Computed values

Task: estimate the SevenNet-l3i5 (machine-learned potential) result for the barium tungsten fluoride BaWF6 (Fm-3m) (-1% uniaxial strain along [001]).
Answer: strain energy Es 0.906 meV per atom and uniaxial tensile stress (negative in compression) -1.200 GPa

Q: What does LDA give for TiP-type HfP (P63/mmc)?
A: The theoretical bandgap is 0.00 eV.

Task: estimate the PBEsol result for LaPdCuZn intermetallic (R3m) (-1.2% biaxial strain in the (11-20) plane).
Answer: volume per atom 19.1 Å^3/atom

Q: What does r2SCAN give for the titanium tantalum aluminum carbide TiTa2AlC2 (P6_3/mmc) (on the lattice of TiMo2AlC2)?
A: The e-ph resistivity at 300 K (I ∥ ab) is 13.66 uOhm cm, the c-axis electron-phonon resistivity at 300 K is 50.81 uOhm cm, the electron-phonon coupling constant λ is 0.264 and the conduction-electron mean free path at 300 K is 10.92 nm.

Q: What does r2SCAN give for MAX-phase niobium germanium carbide?
A: The mass per unit volume is 7.818 g/cm³, the average nearest-neighbor distance is 2.338 Å, the cell length a is 3.261 Å, the unit cell dimension c is 12.47 Å and the average distance from the Ge site to its 12 nearest neighbors is 2.989 Å.
Experimentally, it has a density of 7.7 g/cm³ (theoretical density from lattice parameters) and a = 3.24, c = 12.82 Å.

Task: estimate the LC-ωPBE result for Al2ZnGeN4 (Pm).
Answer: theoretical Eg (direct) 8.433 eV

Task: estimate the HSE06 result for the magnesium molybdenum oxide MgMo2O4 (Fd-3m).
Answer: wavenumber of the lowest-lying optical phonon at the Brillouin zone centre (negative if imaginary) -719.0 cm^-1

Task: estimate the PET-OMat-S (machine-learned potential) result for Be2SSe (P-4m2).
Answer: volume per atom 15.9 Å^3/atom

Q: What does r2SCAN give for CdSiBr6 (R-3)?
A: The wavenumber of the lowest-lying optical phonon at the Brillouin zone centre (negative if imaginary) is 47.95 cm^-1, the mean clamped-ion dielectric constant is 4.753 and the static refractive index n(0) averaged over directions is 2.180.

Q: What does r2SCAN give for the calcium nickel oxide CaNi4O8 (R-3m)?
A: The magnetization M is 0.15 Bohr magnetons per atom.

Task: estimate the r²SCAN+rVV10 result for ZnAu2SiTe4 (I-4) (remark: doubtful: the gap is so narrow that the bands may be inverted).
Answer: harmonic average of the effective mass of holes over crystal directions 0.062 m0

Task: estimate the PET-MAD-S 1.6+D3(BJ) (machine-learned potential) result for the magnesium lead zinc selenide Mg2PbZnSe4 (I-42m) (on the lattice of Mg2HgZnSe4) (remark: without LO-TO splitting).
Answer: highest phonon wavenumber at q = 0 (without LO–TO splitting) 311 cm^-1

Q: What does PBEsol on HSE06 bands with spin–orbit coupling give for Al2InP2As (P3m1)?
A: The orientation-averaged electron mobility at 300 K is 313.7 cm2/V·s, the electron mobility perpendicular to the c axis at 300 K is 327.1 cm2/V·s, the electron mobility μe in the c direction at 300 K is 287.0 cm2/V·s, the isotropically averaged hole mobility (T = 300 K) is 185.4 cm2/V·s, the μh,ab (300 K) is 247.9 cm2/V·s and the 300 K hole mobility along the crystallographic c axis is 60.29 cm2/V·s.

Q: What does PBEsol give for KNbS3 (Amm2)?
A: The heat of formation is -1.02 eV/atom.

Q: What does rev-vdW-DF2 give for the rubidium magnesium indium fluoride RbMgInF4 (I4mm)?
A: The heat of formation is -2.83 eV/atom.

Q: What does SCAN+rVV10 give for diarsenic pentasulfide (As2S5) (Fdd2)?
A: The conduction-band effective mass is 0.81 m0.

Q: What does HSE06 give for La3NAs2 (Immm)?
A: The volume per atom is 25.6 Å^3/atom.

Q: What does r2SCAN give for the cerium chromium nitride Ce3CrN (Pm-3m) (on the lattice of Ce3AlN) (remark: doubtful)?
A: The wavenumber of the lowest-lying optical phonon at the Brillouin zone centre (negative if imaginary) is 57.12 cm^-1.

Task: estimate the r²SCAN+rVV10 result for CoAuCu intermetallic (P3m1).
Answer: magnetization M 0.64 Bohr magnetons per atom

Task: estimate the SevenNet-l3i5 (machine-learned potential) result for the tantalum copper germanide TaCuGe (P4/nmm).
Answer: heat of formation -0.18 eV/atom

Q: What does PBEsol give for the scandium vanadium nitride ScV2N (Cmmm)?
A: The wavenumber of the lowest-lying optical phonon at the Brillouin zone centre (negative if imaginary) is 199.4 cm^-1.

Q: What does r2SCAN give for BaAg2SiS3Se (P1) (remark: without LO-TO splitting)?
A: The highest phonon wavenumber at q = 0 (without LO–TO splitting) is 510 cm^-1.

Q: What does HSE06 give for the barium calcium ruthenium selenide Ba2CaRuSe6 (I4/m) (remark: doubtful)?
A: The theoretical Eg (direct) is 1.159 eV.

Task: estimate the PET-OMat-S (machine-learned potential) result for Ni2Lu2GeSi (P-6m2).
Answer: wavenumber of the lowest-lying optical phonon at the Brillouin zone centre (negative if imaginary) -64.72 cm^-1

Q: What does PET-OMAD-S+D3(BJ) (machine-learned potential) give for GeSiC2 (P-6m2) (+1% uniaxial strain along [1-100])?
A: The average κL at 300 K is 38.52 W m-1 K-1, the lattice thermal conductivity perpendicular to the c axis at 300 K is 56.71 W m-1 K-1, the lattice contribution to the c-axis thermal conductivity at 300 K is 2.148 W m-1 K-1 and the lattice thermal conductivity (κxx + κyy + κzz)/3 at 300 K with one isotope per element is 40.56 W m-1 K-1.

Task: estimate the PBEsol result for MgBaC2O6 (R-3) (remark: without LO-TO splitting).
Answer: highest phonon wavenumber at q = 0 (without LO–TO splitting) 1439 cm^-1

Task: estimate the N12 result for ScPt2Zn3 intermetallic (P6/mmm) (+0.5% biaxial strain in the (0001) plane).
Answer: electronic DOS in a window of about ±0.2 eV centered on the Fermi energy 0.579 states/eV per atom, strain energy Es 0.456 meV per atom and mean in-plane stress σ∥ (positive = tensile) 1.101 GPa

Q: What does SevenNet-l3i5 (machine-learned potential) give for TiCu2Al intermetallic (P2/m)?
A: The bulk modulus B is 106 GPa.

Task: estimate the SCAN result for Mg2La2Pd intermetallic (I4/mmm).
Answer: theoretical bandgap 0.00 eV

Q: What does r2SCAN give for the hafnium germanide Hf2Ge (I4/mcm) (+3% shear strain between [001] and [110])?
A: The average nearest-neighbor distance is 2.750 Å, the shortest Hf–neighbor distance in the first coordination shell is 2.795 Å and the maximum distance from Hf to its first-shell neighbors is 3.534 Å.

Q: What does LDA give for InBiO2S (P4mm)?
A: The elastic stiffness constant C33 is 136.3 GPa, the elastic stiffness constant C44 is 12.59 GPa, the polycrystalline Poisson's ratio ν (Hill average) is 0.363, the isotropic aggregate VP is 4.374 km s⁻¹, the aggregate shear-wave velocity VS is 2.029 km s⁻¹ and the ΘD (elastic) is 259.9 K.

Task: estimate the PBEsol result for the scandium indium fluoride Sc2InF7 (Cmmm).
Answer: heat of formation -3.49 eV/atom